Calculated properties

Compound; Symmetry; Case; Method; Remark; Surface energy σ [J m⁻²]
(112̄0) In₂Al₂PAs₃ surface; P3m1, trigonal; t_film = 6.2 Å; PBEsol; -; 0.61
(100) W₇Ag surface; Cmmm, orthorhombic; t_film = 7.9 Å; r²SCAN+SOC; doubtful: it includes the strain energy of another functional's geometry; 3.56
(110) AgBi₃O₄Br₂ surface; Amm2, orthorhombic; t_film = 5.9 Å; HSE12; doubtful: it includes the strain energy of another functional's geometry; 0.50
MgLa2HfO6; R-3; (11-20) surface, 8.6 Å film; HSE06; doubtful: the reference from which the result counts may be unsound; 1.10
PbO2; C2/m; (110) surface, 8.8 Å film; HISS; doubtful: it includes the strain energy of another functional's geometry; 1.18
(010) Ti₃B₄ surface; Immm, orthorhombic; t_film = 6.5 Å; PET-OMAD-S (machine-learned potential); -; 3.61
(001) PdAg₂ surface; Pnma, orthorhombic; t_film = 9.1 Å; HISS; doubtful: it includes the strain energy of another functional's geometry; 0.98
(101) B11 TiAg surface; P4/nmm, tetragonal; t_film = 5.4 Å; r2SCAN; -; 1.74